DFT results

compound  space group  functional  result
AcBa2RbF8  I-4m2  DFT (r2SCAN)  actinium 5f occupation number per atom 0.4; actinium 5f band centre (filled states only, valence band top at zero) -0.73 eV; fluorine 2p occupation number per atom 5.7; fluorine 2p band centre (filled states only, valence band top at zero) -0.66 eV
Ca2RhIr3Si4  P-4m2  DFT (r2SCAN)  heat of formation -0.98 eV/atom